Crystal & Space group & Case & Theory & Remark & Electron affinity [eV] \\
\hline
AlAsSiS & P3m1, #156 & two-dimensional structure, 2-layer & HSEsol & doubtful & 4.6 \\
YGaI4 & C2/m, #12 & two-dimensional structure, 2-layer & DFT-LDA & - & 4.3 \\
MgMoF6 & C2/m, #12 & two-dimensional structure, 1-layer & HSE06+D3 & - & 5.5 \\
VTe2 & R3m & sheet, 2 layers & r2SCAN+D3(BJ) & doubtful & 5.0 \\
In3Ga2As2Sb3 & I-4m2, #119 & (100) surface plane, 8.7-Å-thick slab & DFT (PBEsol) & - & 4.2 \\
CaPb2Te3 & Immm & (010) surface, 16.0 Å film & DFT-LDA & - & 3.8 \\
HgIn2PbCl4 & C2/m, #12 & (010) surface plane, 8.7-Å-thick slab & r2SCAN meta-GGA & - & 3.1 \\
Pb2CdSeTe2 & Imm2, #44 & (010) surface plane, 9.3-Å-thick slab & HISS+SOC & doubtful: this k-mesh is coarse for a metal & 4.0 \\
CuTeSeCl & P21/c, #14 & two-dimensional structure, 2-layer & DFT-LDA & - & 4.4 \\
LaAgOSe & P4/nmm, #129 & (100) surface plane, 6.1-Å-thick slab & r2SCAN+D4 & - & 2.7 \\
Cs2Al2P2S & C2/m, #12 & (110) surface plane, 11.2-Å-thick slab & HISS+SOC & - & 0.8 \\
BaCF & C2/m, #12 & (010) surface plane, 4.3-Å-thick slab & HISS & - & 0.9 \\
Ag2PdF4 & P21/c, #14 & (010) surface plane, 13.1-Å-thick slab & DFT-LDA & - & 5.2 \\
AgOF & C2/m, #12 & (010) surface plane, 9.6-Å-thick slab & DFT-LDA & - & 5.7 \\
MgSeO4 & I-4, #82 & (100) surface plane, 10.8-Å-thick slab & DFT (PBEsol) & - & 4.9 \\
tetragonal Ag2CdI4 & I-42m, #121 & (101) surface plane, 11.3-Å-thick slab & DFT-LDA & - & 4.1 \\